Calculated properties

Formula & Symmetry & System & Functional & Result \\
\hline
monoclinic barium calcium tungstate & C2/m & -1% uniaxial strain along [001] & LDA & strain energy 0.836 meV atom⁻¹; uniaxial stress σ (positive in tension) -1.742 GPa \\
cubic silicon & Ia-3 & -1% biaxial strain in the (111) plane & HSEsol & strain energy 2.569 meV atom⁻¹; mean in-plane stress σ$_{∥}$ (positive = tensile) -2.301 GPa \\
GaAl3N4 & P-43m & +0.75% biaxial strain in the (111) plane & r²SCAN & strain energy 1.729 meV atom⁻¹; mean in-plane stress σ$_{∥}$ (positive = tensile) 3.696 GPa \\
tetragonal Ga$_{3}$AlP$_{4}$ & P-4m2 & -0.75% biaxial strain in the (001) plane & r²SCAN & strain energy 1.147 meV atom⁻¹; mean in-plane stress σ$_{∥}$ (positive = tensile) -1.148 GPa \\